| Formula | Symmetry | Case | Functional | Hole conductivity effective mass (directional harmonic mean) [m_e] | Energy difference ΔE with respect to the unstrained lattice [meV atom⁻¹] | Uniaxial stress (tension positive) [GPa] |
|---|---|---|---|---|---|---|
| polar orthorhombic hafnia | Pca21 | ε_[100] = -1%, uniaxial | GGA-PBEsol | 1.871 | 1.245 | -3.426 |